Calculated properties

Task: estimate the r2SCAN ΔSCF on HSE06 geometries result for a C atom (bonded to 1 O at 1.44 Å and 3 Si at 1.90 to 1.93 Å; 2.5 Å from the defect's centre; 0.1 Å into the 4H-SiC from the interface) at interstitial H (charge +1; 2.1 Å into the 4H-SiC from the interface) in a stack of 4H-SiC(11̄00)/SiO₂ interface structure (remark: atoms' shifts narrowly missed their lab check; one small model of the interface).
Answer: C 1s CLS vs. the mean BE inside defect-free 4H-SiC 2.65 eV

Q: What does r2SCAN+rVV10 give for Hf₀.₅Zr₀.₅O₂:Sr (Pca2₁, 6.25% cation-site substitution, 3.12% of O sites vacant for charge balance) (polar-phase (111) in-plane lattice, ε∥ = +2%, this phase in its lowest-energy epitaxial orientation, single quasirandom Hf₁₅Zr₁₅Sr₂O₆₂ supercell) (remark: not checked against measurements; the best-oriented polar phase is strongly distorted)?
A: The theoretical VBM–CBM gap (counting any defect levels) is 4.20 eV.

Task: estimate the CCSD(T)//ωB97X-D3(BJ) result for gas-phase ligand exchange between SnHCl and BH₃ to form SnH₂ and BH₂Cl (remark: not checked against measurements).
Answer: H(products) − H(reactants) at 298 K 36.9 kJ/mol

Task: estimate the rev-vdW-DF2 result for Ni(PF₃)₄(ads) on (Ni,Si)-terminated NiSi(111) with Cl preadsorbed at 5.2 nm⁻² (1.54 nm² of surface per periodic cell) (remark: this method missed its lab check on clean surfaces; the search may have missed a lower arrangement of the layer).
Answer: adsorbate binding energy (negative = attractive) -0.51 eV and adsorption energy difference from the bare surface (positive if weaker) 0.02 eV